CdO4Se (space group Cmcm, no. 63)
functional: PBE+U
volume: 15 Å^3/atom

AlB2InP4 (space group R3m, no. 160)
functional: LDA
remark: doubtful: it includes the strain energy of another functional's geometry
formation energy from the elements: -0.1 eV atom⁻¹

CHf2N2Zr (space group I4/mmm, no. 139), ε_biax = -1.6% in the (001) plane
functional: PET-MAD-S 1.6 (machine-learned potential)
volume: 12 Å^3/atom

ω-Ta
functional: PBE
remark: without LO-TO splitting
ω_max(Γ): 149 cm⁻¹

rutile HfO2
functional: PBE
remark: without LO-TO splitting
ω_max(Γ): 777 cm⁻¹
measured: HfO2 (monoclinic, P21/c): highest zone-centre phonon 774 cm⁻¹ (highest Raman-active mode, Raman spectroscopy)

AlGaN2 (space group Cm, no. 8), ε_biax = +2% in the (010) plane
functional: PBE
unit-cell parameter a: 11.89 Å
lattice parameter b: 3.140 Å
lattice parameter c: 5.600 Å
mass density: 4.494 g cm⁻³
mean nearest-neighbour distance: 1.935 Å
minimum distance from Ga to its nearest neighbors: 1.967 Å

Ge2SbScTe5 (space group P3m1, no. 156), ε_biax = +1% in the (0001) plane
functional: PBE
directionally averaged hole effective mass (harmonic mean): 0.125 m0

TaNbAsSb (space group Imm2)
functional: PBE
mean density of states in a window of roughly ±0.2 eV centred on E_F: 0.234 states/eV per atom
⟨v_F⟩: 3.594 10⁵ m/s

sinoite (N2OSi2), -1% strain applied along the [100] axis
functional: PBE
computed electronic band gap: 5.4 eV

CuTe2Y (space group P3m1, no. 156), ε_biax = +2.4% in the (10-10) plane
functional: PET-MAD-S 1.6+D3(BJ) (machine-learned potential)
lowest zone-centre optic mode frequency (negative when imaginary): 68.99 cm⁻¹

CrNaO2 (space group C2/m, no. 12)
functional: PBEsol
unit-cell parameter a: 5.045 Å
lattice parameter b: 2.981 Å
lattice parameter c: 5.593 Å
mass density: 4.443 g cm⁻³
mean nearest-neighbour distance: 2.084 Å
lattice angle β of the conventional cell: 108.1 deg

B20 CoSi (space group P2_13, no. 198)
functional: PBE
v_L (polycrystal): 7.511 km/s
transverse elastic wave velocity in the polycrystal: 4.189 km/s
Debye temperature (elastic): 627.0 K
measured: Debye temperature 625 K (B20, from elastic constants)

C2LiO6V (space group R32, no. 155)
functional: PBE
computed electronic band gap: 0.0 eV

wurtzite AlAs
functional: PBEsol
single-crystal elastic constant C33: 147.3 GPa
single-crystal elastic constant C44: 31.11 GPa

B1 MgO, -1.5% strain applied along the [110] axis
functional: PBE+D3(BJ)
average electron effective mass: 0.35 m0

φ-AgIn2 (space group I4/mcm, no. 140), ε_biax = +2.4% in the (100) plane
functional: PBEsol
mean density of states in a window of roughly ±0.2 eV centred on E_F: 0.381 states/eV per atom
direction-averaged in-plane stress σ_ip (positive for tension): 2.124 GPa

Ba4PbSn5O15 (space group P4/mmm)
functional: MACE-MPA-0 (machine-learned potential)
single-crystal elastic constant C44: 80.34 GPa
Hill-averaged Poisson ratio: 0.248
v_L (polycrystal): 5.789 km/s
transverse elastic wave velocity in the polycrystal: 3.353 km/s
Debye temperature (elastic): 454.1 K

NbPtSe4 (space group P2/m, no. 10)
functional: rVV10
unit-cell parameter a: 5.877 Å
lattice parameter b: 3.716 Å
lattice parameter c: 6.424 Å
mass density: 7.149 g cm⁻³
mean nearest-neighbour distance: 2.605 Å
lattice angle β of the conventional cell: 90.42 deg

Al2N4ScY (space group P4/mmm, no. 123)
functional: LDA
computed electronic band gap: 0.3 eV

matlockite-type BrCaH, ε_biax = +2% in the (001) plane
functional: revPBE+D3(BJ)
lowest zone-centre optic mode frequency (negative when imaginary): 106.6 cm⁻¹

L12 Ag3In, pressure: 15 GPa
functional: PBEsol
⟨v_F⟩: 13.17 10⁵ m/s
directionally averaged bare plasma frequency: 8.899 eV
product of resistivity and electron mean free path, averaged over directions: 8.479 10⁻¹⁶ Ω m²

GeO8Si3 (space group P312, no. 149), P312 chemical order, 50% hetero-pairs
functional: PBEsol
E − E(P3 ordering): 0.088 meV per atom

AlC3SiTa5 (space group R3m, no. 160)
functional: SevenNet-l3i5 (machine-learned potential)
volume: 14 Å^3/atom

NbP2Ta (space group Imm2, no. 44), ε_biax = -1% in the (010) plane
functional: PBEsol
energy relative to the unstrained structure: 3.432 meV per atom
direction-averaged in-plane stress σ_ip (positive for tension): -3.399 GPa